CSe2 (P-3m1) / r2SCAN+rVV10 / near-Fermi-level density of states (DOS, window half-width ≈ 0.2 eV) 0.562 states/eV per atom / avg. Fermi velocity vF 6.303 10⁵ m/s / energy difference ΔE with respect to the R-3c phase 753.4 meV per atom
Co9FePd2 (P3m1), constrained to the FeCo9Ni2 lattice / HSE03 (remark: doubtful: the cell isn't fully relaxed) / calculated band gap Eg 0.00 eV
NbPt2SSe5 (P3m1) / r2SCAN (remark: doubtful: it includes the strain energy of another functional's geometry) / enthalpy of formation -0.60 eV atom⁻¹
CO2 (Pbcn), pressure: 0.5 GPa / LDA / electron band mass 0.98 m_e
Hf3O15Pb5Ti2 (R3m), pressure: 10 GPa / HSE06 / unit-cell edge length a 5.621 Å / cell parameter along the c axis 34.73 Å / density 9.998 g/cm³ / mean nearest-neighbor separation 2.052 Å / shortest center-to-vertex distance in the Pb coordination polyhedron 2.452 Å / distance from Pb to its farthest first-shell neighbor 2.543 Å
At3P (R-3) / HSE06+D3(BJ) / calculated band gap Eg 2.19 eV
FeO6RuTi2 (Cm) / r2SCAN / density 4.099 g/cm³ / mean nearest-neighbor separation 1.870 Å / unit-cell edge length a 5.370 Å / b 5.642 Å / cell parameter along the c axis 9.441 Å / conventional unit-cell parameter β 99.10 °
CuGa3Y2Zn4 (P-4m2), +2% isotropic strain within the (100) plane / PBEsol / average volume per atom 17.6 A^3/atom